Formula, Symmetry, Case, Method, Remark, Result
CaAg2Ge2, No. 139, "(111) surface orientation, in-plane transport direction orthogonal to [1-10], no grain boundaries, purely diffuse surface scattering", r2SCAN + a Boltzmann size-effect model, not checked against measurements; its bulk resistivity comes from a calculation that missed its lab check, "film resistivity ρ at t = 5 nm, T = 295 K 18.8 μΩ·cm; film resistivity ρ at t = 10 nm, T = 295 K 14.0 μΩ·cm; film resistivity ρ at t = 20 nm, T = 295 K 11.4 μΩ·cm"
TiNI* → TiI* + N* on TiN(100) (N/Ti-terminated), -, -, rev-vdW-DF2, this method puts whole depositions too far uphill, ΔE_rxn (species adsorbed separately) 2.97 eV
low-density a-InGaZnO4 model with ρ = 5.53 g·cm⁻³, -, "In atom (bonded to 6 O; 2.64 Å from the defect) at interstitial H (charge +1; as a hydroxyl; nearest metals In at 2.6 Å, In at 2.6 Å, Zn at 2.8 Å, Ga at 3.0 Å and Ga at 3.0 Å)", LAK on r2SCAN geometries, "such values missed their lab check, which had only other elements; a learned potential made the glass; the sign means little, as η is near 1", C_Q(¹¹⁵In) 186 MHz
(101) surface of α-cristobalite SiO2 with 4.9 Q³ silanols/nm², -, "band of the bend of OH bonded to Si (mixed with the motion of the slab's own bonds; the higher in wavenumber of 2 such; 2 modes per cell) at the reacting site before the step O-H* + SiMe3Cl → O-SiMe2Cl* + CH4, 1.6 nm² supercell", GGA-PBEsol, "not checked against measurements; rough, from few k-points", IR intensity per cell summed over both in-plane directions 200 km/mol
Ir, No. 225, "(243) surface, unreconstructed (111) vicinal", r2SCAN+rVV10 on rescaled PBEsol geometries, not checked against measurements, E_surf 3.3 J/m2
GaCl2 + I⁺ dissociation channel of isolated GaCl2I⁺, -, -, ωB97M-V//ωB97X-D3(BJ), not checked against measurements, energy of dissociation at 0 K 3.34 eV
CH2CHCHCCH2 adsorbate on a Ni/Si-terminated NiSi(010) slab (bulk axes b < a < c), -, -, rev-vdW-DF2, -, "d_min(C–Si), adsorbate C to surface Si 1.90 Å; d_min(C–Ni), adsorbate C to surface Ni 2.24 Å; max. C-C bond length (adsorbate) 1.50 Å"
C at the Σ7 (321) symmetric tilt boundary with a [-111] tilt axis in bcc tungsten, -, solute coverage of 1.06 nm⁻², RPBE, the same calculation in r2SCAN missed its lab check, "E_seg at the most stable site (reference: most stable site in bulk W, negative = bound) -2.02 eV"
gas-phase proton-transfer reaction GaF3 + HCOOH → Ga(HCOO)F2 + HF, -, -, CCSD(T)//ωB97X-D3(BJ), -, 298 K reaction enthalpy -56.2 kJ mol⁻¹
SiH2Cl2 adsorbed on bare monoclinic ZrO2(-111), -, "coverage 0.75 per nm², intact", HSE06-D3//r2SCAN+rVV10, "not checked against measurements; at best metastable, as a reacted form is lower in r2SCAN+rVV10", "energy of adsorption, negative when adsorption is favorable -1.76 eV"
bare Ru(0001), -, "band of the up-and-down vibration of H bonded to three Ru (one mode per cell) at the reacting site before the step Et* + H* → C2H6 (earlier: C2H6 dissociates at a bond to H), 1.0 nm² cell", r2SCAN+rVV10, not checked against measurements, IR intensity per cell from the dynamic dipole normal to the surface 0.0 km/mol
dissociative electron attachment to gas-phase H2NCH2CH2NH2 forming NH2⁻ and NH2CH2CH2, -, parent molecule: ethylenediamine, r2SCAN-D4//ωB97X-D3(BJ), not checked against measurements, reaction threshold energy from thermochemistry at 0 K 2.77 eV
gaseous Mo(allyl), -, name: (allyl)molybdenum, CCSD(T)//ωB97X-D3(BJ), not checked against measurements, vertical ionisation energy (VIE) 6.60 eV; AIE 6.07 eV; electron affinity (vertical) 0.63 eV
gaseous Mo(allyl)(CO), -, name: (allyl)(carbonyl)molybdenum, ωB97M-V//ωB97X-D3(BJ), a ground state's spin is unsure, multiplicity of the most stable spin state 2
one Pd atom on free-standing monolayer 1T-PtSe2 with one Se vacancy in the upper face, -, -, RPBE on r2SCAN+rVV10 geometries, not checked against measurements, "top-to-bottom penetration barrier (E_b) from the as-landed adsorbed state 3.14 eV; energy barrier for penetration through the sheet from below, measured from the landing site 1.73 eV"
aqueous cleavage of the Si-Si bond of SiH3-SiH3 (a cluster model of silicon) by water (helped by ethylenediamine), -, "3 extra explicit H2O, [etchant] = 1 M, associative pathway", PBE0-D3(BJ)/SMD//B3LYP-D4, this method missed its lab check, "overall free-energy barrier ΔG‡ (25 °C, largest climb from the reactants or any earlier minimum) 66.5 kJ mol⁻¹; common logarithm of the transition-state theory (TST) rate per bond per second in 1 molar etchant at 25 °C 1.2"
Co(0001) surface with an adatom, -, "reaction Co* + Hacac(g) → Co(acac)* + 0.5 H2(g) at the added Co atom (originally bonded to 3 Co), surface unit cell of 1.31 nm²", rev-vdW-DF2//r2SCAN+rVV10, not checked against measurements; a state may be metastable, reaction energy of ligand uptake -1.34 eV
amorphous In2O3, -, "O atom (bonded to 4 In at 2.10 to 2.29 Å), pristine, quenched model 4", r2SCAN with semicore states, such values missed their lab check; a learned potential made the glass, ¹⁷O quadrupole coupling C_Q (eQV_zz/h) 2.31 MHz
"one Al atom in Cu(100) (substitutional site, top surface layer)", -, -, BEEF-vdW on rescaled rev-vdW-DF2 geometries, the same calculation in rev-vdW-DF2 missed its lab check on pure metals, "Al-for-Cu substitution energy vs. solid aluminum and copper -0.52 eV; seg. energy (ref. like site at depth 5.4 Å, negative favors this site) 0.17 eV"
Mg2Ni3P, R-3m, "averaged over orientations, single crystal with fully diffuse surfaces", RPBE + a Boltzmann size-effect model, not checked against measurements; its bulk resistivity comes from a calculation that missed its lab check, electrical resistivity at T = 295 K for a square cross-section interconnect line with 5 nm width 51.0 μΩ·cm; electrical resistivity at T = 295 K for a square cross-section interconnect line with 10 nm width 36.7 μΩ·cm; electrical resistivity at T = 295 K for a square cross-section interconnect line with 20 nm width 29.6 μΩ·cm; electrical resistivity at T = 295 K for a square cross-section interconnect line with 50 nm width 25.6 μΩ·cm
otherwise H-covered Si(110), -, "reaction SnH4(g) → SnH3* + H* (dissociative adsorption) at two bonded surface atoms (bare Si and bare Si), 1.25 nm² cell", r2SCAN+rVV10, -, TS distance between the Sn and Si atoms that become bonded 3.21 Å; TS distance between the H and Si atoms that become bonded 1.62 Å; transition-state interatomic distance of the Sn–H bond broken in the reaction 1.94 Å; lower bound on the size of the imaginary frequency along the reaction coordinate at the TS 75 cm^-1
the CsCl-type RuAl(110) / 28.6 O atoms per nm² / CsCl-type RuAl(110) junction, -, "listed from the bottom up, close-packed rows parallel", PBEsol + Landauer transport, "the same calculation in r2SCAN missed its lab check on sharp joins of pure metals; an idealized interface; tunneling, so only an order of magnitude; its magnetic state is unsure; a lower structure may exist", RA 180 fΩ m²; mean electron reflectivity 99.6 %; Landauer G/A 0.005540 ×10¹⁵ S/m²
the gas-phase reaction Hf(CH3)2Cp2 + B(OH)(OSiH3)2 → Hf(OB(OSiH3)2)(CH3)Cp2 + CH4, -, second reactant: a molecular model of boron's hydroxyl; surface modeled: silica, ωB97X-D3(BJ), -, "R_Hf–C (reacting bond in reactant 1) 2.25 Å; Mayer bond index for the Hf-C bond that reacts in the first reactant 1.07; q(Hf) (Hirshfeld, reactant 1) 0.53 e; length of the reacting H–O bond in the second reactant 0.96 Å; second-reactant Mayer bond order for the H–O bond that undergoes reaction 0.91"
aqueous [GeF4]²⁻, -, "seesaw, singlet", ωB97M-V/SMD//B3LYP-D4 with no outer waters, -, E_HOMO -7.994 eV; lowest unoccupied MO energy (orbital may be spatially diffuse) 1.519 eV; implicit-solvent free energy of solvation -893.0 kJ mol⁻¹; dipole moment about the center of mass 2.84 D